First-principles data

amorphous InGaZnO4, O atom (bonded to 2 In and 1 Ga; 2.53 Å from the defect) at an O vacancy (charge +2; the missing O was bonded to 3 In and 1 Zn; nearest metals Zn at 1.7 Å, In at 2.2 Å, In at 2.3 Å, Ga at 3.1 Å and Ga at 3.3 Å)
functional: r2SCAN
remark: such values missed their lab check; a learned potential made the glass; includes a lasting rearrangement of the glass
C_Q(¹⁷O): 5.38 MHz
EFG asymmetry parameter η: 0.72

asymmetric CSL boundary of fcc Rh with an C interstitial, Σ75, 52.2°, (3 4̄ 0)/(2 1̄1 10), site ranked 17 of 141 from the most stable by a learned potential, 0.92 solute atoms per nm²
functional: r2SCAN + Landauer transport
remark: this method missed its lab check on pure metals' clean boundaries
change in specific resistance relative to the clean grain boundary: 0.008 fΩ m²
specific resistance (resistance × area): 0.422 fΩ m²
mean electron reflection probability for incidence from the (3 4̄ 0) grain: 49.8 %
mean electron reflection probability for incidence from the (2 1̄1 10) grain: 49.3 %
Landauer conductance divided by cross-sectional area: 1.174 ×10¹⁵ S/m²

single Ir atom inserted into an amorphous SiCN:H network with 39 at.% H, charge +2, mean over cells' lowest sites
functional: r2SCAN
remark: the glass is a bond-switching model
Bader charge on the Ir atom: -0.12 e
N↑ − N↓: 1 μB

alpha-Al2O3 (R-3c), P on O's site, net spin 0 μB at charge +3 and 1 μB at charge +2, in a metastable form at charge +2
functional: HISS + one-dimensional multiphonon theory with HSE06 coupling
remark: it has rearranged away from the named sites; one charge is never the lowest (negative U); one vibration describes it poorly; other routes probably dominate; depends on where the coupling is taken; such values missed their lab check badly, and real capture can be far faster
σ_n (direct multiphonon, 300 K, q = +3): 1.6e-21 cm²

gas-phase reaction Mo(OMe)6 + NH3 → Mo(NH2)(OMe)5 + MeOH
functional: PBE0-D3(BJ)
remark: not checked against measurements
reaction enthalpy change, ΔH_rxn (298 K): 43.5 kJ/mol
reaction entropy at 298 K and 1 bar: 18 J/(mol K)

gas-phase reaction Ti(NMe2)3(OEt) → Ti(NMe2)3 + OEt
functional: ωB97M-V//PBE0-D3(BJ)
remark: not checked against measurements; unsure, as CCSD(T) disagrees
bond-breaking enthalpy at 298 K: 421.6 kJ/mol
Gibbs energy change on reaction at 298 K and 1 bar: 368 kJ/mol
Gibbs energy change on reaction at 500 K and 1 bar: 328 kJ/mol
Gibbs energy change on reaction at 700 K and 1 bar: 289 kJ/mol

thermal atomic layer deposition of Ru on Ru(0001) from Ru₃(CO)₁₂ and CH₃OH, with Ru₃(CO)₁₂ dosed first, doses: 10 Pa for 2 s then 100 Pa for 10 s, with 5 s purges
functional: a mean-field microkinetic model on RPBE//rev-vdW-DF2 (worse than guessing on published processes)
remark: this model missed its lab check; the model has no sink for the precursor's carbon, so any that stays limits growth; unlimited, CVD-like growth from an endless supply of gas, with solid C favoured
net growth per cycle (GPC) of Ru at 100 °C: 1200 atoms/nm²
net growth per cycle (GPC) of Ru at 200 °C: 140000 atoms/nm²
net growth per cycle (GPC) of Ru at 300 °C: 150000 atoms/nm²

reaction C6H6* → cyclo[CCHCHCHCHCH]* + H* on Si-terminated C49-TiSi2(021) (axes a < c < b)
functional: optB88-vdW//rev-vdW-DF2
remark: not checked against measurements
reaction energy relative to isolated adsorbed species, without coadsorbate interactions: -0.28 eV

gaseous Fe(hfac)2, hfac: hexafluoroacetylacetonato
functional: PBE0-D3(BJ)
Fe-O bond length (central atom to ligand): 1.951 angstrom
IAO net atomic charge on the central iron atom: 1.43 e
q(Fe) of the central atom from Bader analysis: 1.54 e

the reaction CH2CHCH2* → CH2CHCH* + H* on Al/Ir-terminated IrAl(110)
functional: optB88-vdW//rev-vdW-DF2
remark: not checked against measurements
reaction energy relative to isolated adsorbed species, without coadsorbate interactions: 0.27 eV

HfSiO4 on Si(001), model's 2 Si atoms bonded to three Si and one O in the Si in a stack
functional: PBEsol on HSE06 geometries
remark: atoms' shifts narrowly missed their lab check; one small model of the interface; the frozen core made Si's shifts 12% too large in test molecules
average Si 2p binding-energy shift in the initial-state approximation, referenced to the mean of the interior Si atoms: 0.54 eV
lowest initial-state Si 2p BE shift with respect to the average line position in the Si interior: 0.47 eV
highest initial-state silicon 2p binding energy minus the corresponding mean inside the Si: 0.61 eV

4-atom Ni cluster on the bare m-HfO₂(1̄11) surface, lowest form found, unreacted with the surface
functional: HSE06+D3(BJ)//r2SCAN+rVV10
remark: the same calculation in r2SCAN+rVV10 missed its lab check
average binding energy per atom of the supported cluster, free-atom reference (positive = bound): 2.59 eV
fragmentation energy, N → 2 + 2 atoms, both fragments adsorbed: 0.68 eV